DFT results

1. ferroelectric orthorhombic hafnia, silicon–vacancy complex (Si_Hf–V_O), charge +1, spin 1/2, on the O site with 4 Hf at a mean 2.18 Å, about C1 symmetry, nucleus: Si with 5 O at 1.74 to 1.86 Å, part of the defect, 3.77 Å from the atom with the most spin: PBEsol on HSE06 geometries (remark: the electron may be partly the host's own; the isotropic part lacks core polarization) isotropic ²⁹Si hyperfine parameter A_iso -7.87 MHz, ²⁹Si anisotropic HFCC A_aniso (A∥ = A_iso + 2A_aniso) -0.36 MHz